Computed values

| Crystal | Symmetry | Case | Method | Remark | Vertical optical transition energy for hole ionization at q = +2 [eV] |
|---|---|---|---|---|---|
| anatase TiO2 | I41/amd, #141 | Cu replacing Ti, total magnetic moment 5 μB for q = +2 and 4 μB for q = +1 | r²SCAN | the same atoms are lower as another defect; the host also self-traps holes; such energies were too low in their lab check | 0.90 |